First-principles data

Ga5Mn2Ti (space group I4/mmm) was studied in PBEsol+DMFT at 600 K with a fixed double counting, paramagnetic, where its band gap of the paramagnetic state from DMFT equals 0.0 eV, its largest equal-time local moment along one axis in DMFT equals 3.08 μB and its largest long-lived local moment along one axis in paramagnetic DMFT equals 2.71 μB.